{"formula": "AsScY", "sg": "P4/nmm", "xc": "GGA-PBEsol", "near-Fermi-level density of states (DOS, window half-width ≈ 0.2 eV) [states/eV per atom]": 0.768, "Hill-averaged shear modulus GH [GPa]": 59.18, "modulus of elasticity (Hill average) [GPa]": 144.5, "single-crystal elastic constant C11 [GPa]": 148.5, "single-crystal elastic constant C12 [GPa]": 61.98, "single-crystal elastic constant C13 [GPa]": 42.84}
{"formula": "AlCuPdZn(110)", "sg": "F-43m", "case": "4.2 Å thin film", "xc": "r²SCAN+SOC", "remark": "doubtful: the k-mesh, or the interpolation on it, may be too coarse", "near-Fermi-level density of states (DOS, window half-width ≈ 0.2 eV) [states/eV per atom]": 0.521}
{"formula": "CaFe2PSi(100)", "sg": "I4mm", "case": "7.7 Å thin film", "xc": "WC", "near-Fermi-level density of states (DOS, window half-width ≈ 0.2 eV) [states/eV per atom]": 0.808, "spin polarization P close to the Fermi level [%]": -32.21, "highest spin moment of any atom [μ_B]": 1.750}
{"formula": "Co2La6Ni(10-10)", "sg": "P-31m", "case": "11.9 Å thin film", "xc": "GGA-PBEsol", "near-Fermi-level density of states (DOS, window half-width ≈ 0.2 eV) [states/eV per atom]": 1.152}
{"formula": "RhNiP", "sg": "P-62m", "xc": "HSE03", "near-Fermi-level density of states (DOS, window half-width ≈ 0.2 eV) [states/eV per atom]": 0.317}
{"formula": "Sn2Ta(010)", "sg": "Fddd", "case": "4.9 Å thin film", "xc": "DFT-LDA", "near-Fermi-level density of states (DOS, window half-width ≈ 0.2 eV) [states/eV per atom]": 0.788}
{"formula": "Sc5Sb4Se", "sg": "Immm", "case": "(100) surface, 8.1 Å film", "xc": "r²SCAN+SOC", "near-Fermi-level density of states (DOS, window half-width ≈ 0.2 eV) [states/eV per atom]": 0.482}
{"formula": "RuTa4(100)", "sg": "I4/m", "case": "3.6 Å thin film", "xc": "HSE06 hybrid DFT", "near-Fermi-level density of states (DOS, window half-width ≈ 0.2 eV) [states/eV per atom]": 0.604}
{"formula": "CuPS", "sg": "Pnma", "case": "(010) surface, 8.8 Å film", "xc": "r2SCAN meta-GGA", "near-Fermi-level density of states (DOS, window half-width ≈ 0.2 eV) [states/eV per atom]": 0.349}
{"formula": "Hf2MoSi2Ta(100)", "sg": "Pmn21", "case": "5.3 Å thin film", "xc": "HSE06 hybrid DFT", "near-Fermi-level density of states (DOS, window half-width ≈ 0.2 eV) [states/eV per atom]": 0.598}
{"formula": "SnTa2(001)", "sg": "I4/mmm", "case": "9.0 Å thin film", "xc": "HSE06 hybrid DFT", "near-Fermi-level density of states (DOS, window half-width ≈ 0.2 eV) [states/eV per atom]": 0.653}
{"formula": "MnS2", "sg": "P63mc", "case": "sheet, 1-layer", "xc": "rev-vdW-DF2", "near-Fermi-level density of states (DOS, window half-width ≈ 0.2 eV) [states/eV per atom]": 0.403, "spin polarization P close to the Fermi level [%]": -30.03, "highest spin moment of any atom [μ_B]": 2.704}
{"formula": "Mn2CoZn", "case": "(110) film, about 8 Å thick", "xc": "HSE12s", "near-Fermi-level density of states (DOS, window half-width ≈ 0.2 eV) [states/eV per atom]": 0.319, "spin polarization P close to the Fermi level [%]": -2.66, "highest spin moment of any atom [μ_B]": 4.321}
{"formula": "Fe8N", "case": "(101) film, about 8 Å thick, with Mn for the outermost Fe", "xc": "HSE06 hybrid DFT", "near-Fermi-level density of states (DOS, window half-width ≈ 0.2 eV) [states/eV per atom]": 0.295, "spin polarization P close to the Fermi level [%]": -28.68}
{"formula": "Co2Ga3RhZr3", "sg": "P-62m", "xc": "r2SCAN meta-GGA", "near-Fermi-level density of states (DOS, window half-width ≈ 0.2 eV) [states/eV per atom]": 0.641}
{"formula": "AlAu2BaGa(100)", "sg": "P4/nmm", "case": "9.2 Å thin film", "xc": "GGA-PBEsol", "near-Fermi-level density of states (DOS, window half-width ≈ 0.2 eV) [states/eV per atom]": 0.688}
{"formula": "Ge6NbTi2", "case": "(001) film, approximately 14 Å in thickness, {0001}-oriented in the parent hexagonal frame, molybdenum in place of the outermost titanium", "xc": "HSE06 hybrid DFT", "near-Fermi-level density of states (DOS, window half-width ≈ 0.2 eV) [states/eV per atom]": 0.435}
{"formula": "Au4LaMg2Zn(11-20)", "sg": "R-3m", "case": "6.8 Å thin film", "xc": "r²SCAN+D3(BJ)-ATM", "near-Fermi-level density of states (DOS, window half-width ≈ 0.2 eV) [states/eV per atom]": 0.569}
{"formula": "AgCu2Ni(11-20)", "sg": "R-3m", "case": "6.6 Å thin film", "xc": "GGA-PBEsol", "near-Fermi-level density of states (DOS, window half-width ≈ 0.2 eV) [states/eV per atom]": 0.698}
{"formula": "Pd2Si2Zr(010)", "sg": "Cmc21", "case": "16.8 Å thin film", "xc": "GAM", "near-Fermi-level density of states (DOS, window half-width ≈ 0.2 eV) [states/eV per atom]": 0.484}
{"formula": "In2Rh", "case": "(10-10) film, around 13 angstroms thick, outermost indium swapped out for gallium", "xc": "GGA-PBEsol", "near-Fermi-level density of states (DOS, window half-width ≈ 0.2 eV) [states/eV per atom]": 0.470}
{"formula": "AlMoTi2", "case": "(110) film, around 14 angstroms thick, outermost titanium swapped out for tantalum", "xc": "mBEEF", "near-Fermi-level density of states (DOS, window half-width ≈ 0.2 eV) [states/eV per atom]": 0.660}
{"formula": "Nb3Al8", "sg": "C2/m", "case": "(100) surface, 4.6 Å film", "xc": "vdW-DF2", "near-Fermi-level density of states (DOS, window half-width ≈ 0.2 eV) [states/eV per atom]": 0.483}
{"formula": "Al2C2V3W(11-20)", "sg": "P3m1", "case": "7.3 Å thin film", "xc": "r2SCAN meta-GGA", "near-Fermi-level density of states (DOS, window half-width ≈ 0.2 eV) [states/eV per atom]": 0.534}